{"formula": "Y3ScSb4", "sg": "Cmmm", "xc": "r2SCAN+rVV10", "elastic modulus c44 [GPa]": 28.1, "elastic modulus c55 [GPa]": 70.2, "elastic modulus c66 [GPa]": 28.3}
{"formula": "C15 NaPt₂", "sg": "Fd3̄m, No. 227", "xc": "r2SCAN", "unscreened Drude plasma frequency ħω_p [eV]": 5.55, "energy of the lowest-lying plasmon [eV]": 21.10, "LSPR quality factor −ε′/ε″ (λ = 633 nm)": 0.77, "solar absorptivity of the opaque material [%]": 30, "daylight transmittance of a 10 nm film [%]": 21, "average interband ε₂ between 800 and 2500 nm": 37}